Calculated properties

Within r²SCAN, against HSE06's band edges, interstitial H in CaMgS2 (R-3m) is found to have a Hi donor level below the CBM of 1.58 eV, an energy of the defect's acceptor level (E_VBM = 0) of 2.22 eV and a depth of the deepest CTL from the closest band edge of 1.58 eV.